DFT results

Q: What does r2SCAN+rVV10 give for In_4 cluster on α-cristobalite SiO₂(101) with 4.9 single silanols per nm² (lowest-energy non-flat-lying structure)?
A: The shortest In-In distance in the cluster is 2.79 Å, the shortest distance to a surface O atom is 2.46 Å, the cluster charge by Bader (QTAIM) partitioning is 0.16 e, the net Hirshfeld spin moment of the cluster is 0.0 μ_B and the adhesion energy relative to the free cluster frozen in its supported geometry (positive = bound) is 0.68 eV.

Task: estimate the LAK on r2SCAN geometries result for an O atom (bonded to 1 Ga and 3 Zn; 3.22 Å from the defect) at interstitial H (charge +1; as a hydroxyl; nearest metals Ga at 2.3 Å, Zn at 2.4 Å, Zn at 2.6 Å, In at 2.8 Å and In at 2.8 Å) in amorphous InGaZnO4 (remark: such values missed their lab check; a learned potential made the glass; includes a lasting rearrangement of the glass).
Answer: ¹⁷O NMR quadrupolar coupling parameter C_Q -3.68 MHz